First-principles data

| Crystal | Symmetry | System | Method | Remark | Result |
|---|---|---|---|---|---|
| bixbyite In2O3 | Ia-3 | Ti on In's site next to a vacancy of In, charge -1, spin 1/2, on the In site with 6 O at a mean 2.18 Å and the In site with 6 O at a mean 2.19 Å, about C1 symmetry, nucleus: Ti with 6 O at 1.82 to 2.22 Å, part of the defect, 5.28 Å from the atom with the most spin | hybrid DFT (HSE06) | this charge is never the stable one | Voronoi spin population of the atom 0.000 electrons |
| SiHCH₃/NiSi(111) with mixed Ni/Si termination | - | - | r2SCAN+rVV10//rev-vdW-DF2 | the same calculation in rev-vdW-DF2 missed its lab check | E_form (ref. CH₄(g), SiH₄(g), H₂(g)) -0.65 eV |
| gaseous PtI⁻ | - | singlet, anion of: platinum monoiodide | ωB97X-D3(BJ) | - | Pt partial atomic charge (Hirshfeld) -0.51 e; I partial atomic charge (Hirshfeld) -0.49 e |
| uncovered (0001) face of ruthenium | - | N atom (bonded to 2 C, and to Ru of the surface) of intact adsorbed pyridine, adsorbed at an areal density of 0.99/nm² | r2SCAN on r2SCAN+rVV10 geometries | - | initial-state Bader charge of N (no core hole) -1.20 e; final-state partial charge on N from Bader analysis, including the charge of the core hole -1.19 e; extra electrons in the adsorbate's Bader volumes with the core hole relative to the ground state (overestimate of charge transfer) 0.85 |
| V_O–2F complex near the a-SiO₂/a-InGaZnO₄ interface in model 2 | - | within non-crystalline InGaZnO₄, 1.2 Å from interface no. 1 | DFT (r2SCAN) | one site in one model; shallow levels aren't counted | lowest-formation-energy charge state across the whole amorphous InGaZnO₄ band gap 0.00 e |
| electron attachment to an isolated YO(OH) molecule with dissociation into neutral YO and the OH⁻ anion | - | - | r2SCAN-D4//ωB97X-D3(BJ) | not checked against measurements | Eth (thermochemical, 0 K) 2.94 eV |
| Si | - | nearest-neighbor Al_{Si}–N_{Si} pair, lowest-energy configuration for each charge state | hybrid DFT (HSE06) | - | minimum eigenvalue of the elastic dipole tensor P(q = -1), electron chemical potential at the VBM (positive for a defect that expands the host) -14.3 eV; middle principal elastic dipole moment at charge -1, Fermi level at VBM (sign convention: positive expands the crystal) -13.4 eV; most positive principal value of the elastic dipole tensor for charge state -1, Fermi level pinned at the VBM (positive for an expansive defect) 1.4 eV |
| FE PbTiO₃ (tetragonal, P4mm, (001) orientation) between the Ru-terminated faces of two RuAl(001) electrodes shorted together | - | thickness 17 cation planes, terminated by TiO₂, RuAl in the CsCl structure strained to match the ferroelectric, abrupt junctions, single-domain state | r2SCAN+rVV10 | not checked against measurements; the electrode is strained by up to 8.0%; carriers spilled into the film in r2SCAN+rVV10, so barriers and fields reflect a pinned band edge, not the interface | out-of-plane polarization of the mid-film structure, evaluated at zero field 78.1 μC/cm2; D (mid-film) 76.4 μC/cm2 |
| trivalent Si center back-bonded to two N atoms and one O atom near the Si(001)/Si₂N₂O interface | - | 3.4 Å into the amorphous Si2N2O from interface 2, total charge 0, reaction: Si-F + H2O → Si-OH + HF | DFT (r2SCAN) | one path at one site in one model; the end differs between HSE06 and r2SCAN; not checked against measurements | EFS relative to isolated neutral passivated site + H₂O(g) 1.72 eV |
| the gas-phase dissociation CoF3⁺ → CoF2 + F⁺ | - | - | ωB97M-V//ωB97X-D3(BJ) | not checked against measurements; a ground state's spin is unsure | E_diss at 0 K 7.00 eV |
| vacuum-separated Hf₀.₅Zr₀.₅O₂ (110) slab containing 3 cation layers and constructed from the monoclinic structure (space group P21/c) | - | alternating Hf/Zr atomic layers, clean surfaces | one-shot HSE06 on r2SCAN+rVV10 orbitals and geometries | this method missed its lab check; it may have no barrier to the lower form; only metastable; the k-mesh can miss a band edge | E_vac − E_VBM(bulk) on the side with the higher vacuum level 6.71 eV; ionisation energy I from bulk Ev at the face with lower E_vac 6.67 eV |
| Ru-atom interstitial in amorphous SiCN:H film material with hydrogen concentration of 21 at.% | - | averaged over the lowest-energy site in each cell | DD-PBE0 on r2SCAN geometries | not checked against measurements; the glass is a bond-switching model; the guest binds to a flaw of the glass in some cells; charge or spin leaves the guest in some cells; this method may prefer other sites | (2+/+) level relative to the valence band maximum 0.53 eV |
| amorphous HfO₂ with 6.7×10¹⁴ OH/cm² | - | ethanol adsorbed, 1.19 nm² supercell | transition-state theory on optB88-vdW//r2SCAN+rVV10 | not checked against measurements; one patch of a glass that a learned potential made | Arrhenius activation energy of molecular desorption at 250 °C 1.09 eV; log10 k_des (k_des in s⁻¹) for desorption of the intact molecule at 150 °C 4.5; log10 k_des (k_des in s⁻¹) for desorption of the intact molecule at 250 °C 7.0; log10 k_des (k_des in s⁻¹) for desorption of the intact molecule at 350 °C 8.7; log10 k_des (k_des in s⁻¹) for desorption of the intact molecule at 450 °C 9.9 |
| Al₀.₇₅Sc₀.₂₅N, layered hexagonal, buckling suppressed by constraint, cation-site dopants Ca (2.08%) and Hf (2.08%) | - | zero stress, one Al₃₄Sc₁₂HfCaN₄₈ special quasirandom structure (SQS) | r2SCAN+rVV10 | not checked against measurements | relative energy (wurtzite phase = 0) 111.9 meV per formula unit |
| bare Cu(111) | - | reaction BuCHCH2 → C6H11* + H* (by C-H scission; BuCHCH2 = 1-hexene), 0.88 nm² cell, gas at 10 Pa | transition-state theory on optB88-vdW//r2SCAN+rVV10 | r2SCAN+rVV10 missed its lab check on sticking probabilities | Ea(from adsorbed state, 250 °C) in the Arrhenius rate law 0.94 eV; common logarithm of the forward reaction rate coefficient (per second, from the adsorbed state) at 250 °C 3.7; log kb (base 10, backward reaction, s⁻¹) at 250 °C 7.7; log10 γ (γ = reaction probability per collision) at 250 °C -7.1 |
| amorphous In-Ga-Zn oxide (In:Ga:Zn = 1:2:1) | - | metal atom (of those within 4 Å) whose 1s level changes most at an O vacancy (charge +2) | LAK on r2SCAN geometries | such values missed their lab check; a learned potential made the glass; some sites include a lasting rearrangement of the glass | ⁷¹Ga nuclear quadrupole coupling constant C_Q (largest absolute value, 7 sites with Ga in that position) 51.6 MHz; 1σ site-to-site scatter of the unsigned ⁷¹Ga quadrupole coupling C_Q (e²qQ/h) for 7 sites where the atom in question is Ga 15.4 MHz |
| a-InGaZnO (In:Ga:Zn = 1:3:2) | - | Zn atom (with a share of the trapped electrons; neighbours O at 1.93, 2.00 and 2.07 Å; nearest metal Ga at 2.33 Å; 2.52 Å from the defect) at interstitial H (charge -1; as a hydroxyl; nearest metals Ga at 2.5 Å, Zn at 2.5 Å, Ga at 2.6 Å, In at 3.0 Å and Zn at 3.4 Å) | LAK on r2SCAN geometries | such values missed their lab check; a learned potential made the glass; metals trap two of the electrons, and in HSE06 such forms are almost never as stable as charge +1 | ⁶⁷Zn quadrupolar coupling constant C_Q -18.6 MHz; electric-field-gradient (EFG) asymmetry η 0.79 |
| aqueous [Pd(C3H4N2)(H2O)3]²⁺ | - | square planar, singlet, ligand bound by 1 ring N, protonated at ring N; ligand, in any protonation state: imidazole | B3LYP-D4/C-PCM with 12 explicit outer waters | a structure keeps a stray imaginary mode | dav(Pd–N_ring) 1.989 Å; average Pd–Ow bond distance 2.048 Å; number of H-bonds donated by the solute to the outer waters 7; H-bond count with outer waters (solute as acceptor) 1 |
| fully dehydroxylated, siloxane-bridged α-quartz SiO₂(0001) following uptake of 7.0 HF/nm² on the clean surface | - | 1.44 nm² surface cell | r2SCAN+rVV10 | a rebuilt layer, which a real surface needn't reach; from a provisional projection | ⟨ICOHP⟩ of intact O–Si back bonds before modification (lifted surface O bearing 1 added H) -9.01 eV; avg. intact O-Si back-bond ICOHP (after modification, lifted surface O bonded to 1 added H) -9.26 eV |
| the gas-phase dissociative ionization e⁻ + Ta(NtBu)F3 → Ta(NtBu)F2 + F⁺ + 2 e⁻ | - | - | PBE0-D3(BJ)//ωB97X-D3(BJ) | not checked against measurements | Eth (thermochemical, 0 K) 23.80 eV |
| t-phase (P42/nmc) ZrO₂ with Gd and Ge dopants on 12.5% and 6.25% of the cation sites and compensating vacancies on 3.12% of the O sublattice | - | zero stress, one Zr₂₆Gd₄Ge₂O₆₂ special quasirandom structure (SQS) | r2SCAN+rVV10 | not checked against measurements; the tetragonal cell is distorted, and is tetragonal only on average | average high-frequency dielectric constant ε∞ 4.89 |
| the gas-phase dissociative ionization e⁻ + MgH(OH) → MgH⁺ + OH + 2 e⁻ | - | - | PBE0-D3(BJ)//ωB97X-D3(BJ) | not checked against measurements | Eth (thermochemical, 0 K) 11.55 eV |
| PtSi | Pnma | interstitial O | RPBE + defect scattering theory | not checked against measurements; the crystal distorts easily, so it may depend on the cell; may depend on the cell's size | average residual resistivity per at.% over crystal directions, dilute limit 29.3 μΩ cm per at.% |
| H adatom on freestanding monolayer β-antimonene | - | - | hybrid DFT (HSE06) | such sites, shapes and spins missed their lab check | total spin magnetization for charge state +1 0.0 Bohr magnetons; shortest H–Sb interatomic distance at charge +1 1.70 Å; height of the H atom above the outermost atomic plane (q = +1) 0.90 Å; Bader charge of the H atom in charge state +1 -0.25 e; total spin magnetization for charge state 0 1 Bohr magnetons; shortest H–Sb interatomic distance at charge 0 1.73 Å |
| a-InGaZnO (In:Ga:Zn = 5:1:3) | - | O atom (bonded to 4 In; 2.92 Å from the defect) at an O vacancy holding one H (charge -1; as H on metal; the missing O was bonded to 2 In, 1 Ga and 1 Zn; nearest metals Ga at 2.0 Å, In at 2.2 Å, In at 2.2 Å, Zn at 2.3 Å and In at 3.4 Å) | LAK on r2SCAN geometries | such values missed their lab check; a learned potential made the glass; it may ionize in a larger cell; metals trap two of the electrons, and in HSE06 such forms are almost never as stable as charge +1 | ¹⁷O quadrupole coupling C_Q (eQV_zz/h) -2.28 MHz |
| Σ7 (321)[-111] symmetric tilt grain boundary in bcc Mo | - | - | DFT (PBEsol) | the same calculation in r2SCAN missed its lab check | grain boundary energy per unit area 1.946 J m-2 |
| zinc-blende GeSi | F-43m | Hf on Si's site | DFT (r2SCAN) | - | Q_Bader(Hf), q = +1 1.58 e; Q_Bader(Hf), q = 0 1.52 e |
| InGaZnO₄ quenched into the amorphous state at 270 K ps⁻¹ | - | O atom (bonded to 2 Ga and 1 Zn; 3.63 Å from the defect) at an O vacancy holding two H (charge +2; as one H on metal and a hydroxyl; the missing O was bonded to 2 In and 2 Zn; nearest metals Zn at 1.7 Å, Zn at 1.9 Å, In at 2.9 Å, In at 3.4 Å and Ga at 3.5 Å) | DFT (r2SCAN) | not checked against measurements; a learned potential made the glass; includes a lasting rearrangement of the glass; without the cell's charged background, about 0.2 eV higher per unit of positive charge; with the core hole its sign may differ | initial-state contribution to the O 1s binding energy shift from the average over O atoms in the defect-free film -0.24 eV; change in the atom's initial-state O 1s binding energy on introducing the defect -0.19 eV |
| clean (110) facet of W | - | TaCl5 adsorbed, 1.13 nm² supercell | r2SCAN+rVV10 | - | energy of molecular adsorption, with negative values meaning bound -4.57 eV |
| adsorbate-free (111) surface of CoSi₂ with Si/Co/Si as its top three atomic layers | - | surface Si atom (bonded to 2 Co and Si, and to F and C of the adsorbate; 0.3 Å above the adsorbate-free surface's top heavy atom) beside reacted CF (split into C (on Si) and F (on Si)), adsorbed at an areal density of 0.91/nm² | r2SCAN on r2SCAN+rVV10 geometries | other products may be lower | initial-state Bader charge of Si (no core hole) 1.71 e; final-state partial charge on Si from Bader analysis, including the charge of the core hole 0.95 e |
| WSi₂ | I4/mmm | C11b-type, [110] compression, transverse and shear stresses relaxed | DFT (r2SCAN) | past the first instability in r2SCAN | Si–Si bond length (most elongated bond, 16% compressive strain) 2.833 Å; Si–Si bond length (most elongated bond, 17.4% compressive strain) 2.901 Å; Si–Si bond length (most elongated bond, 18% compressive strain) 2.929 Å; Si–Si bond length (most elongated bond, 19% compressive strain) 2.985 Å; Si–Si bond length (most elongated bond, 20% compressive strain) 3.062 Å |
| Ir | Fm-3m | Ir vacancy at the 1/2⟨110⟩ 60° dislocation, b = 1/2⟨110⟩, line direction ⟨110⟩, slip plane (111), defect spacing of 8.1 Å along the line | DFT (PBEsol) | - | core-centre distance of the minimum-energy site 4.0 Å; excess Voronoi volume of its most stable site in the clean dislocation core -2.1 % |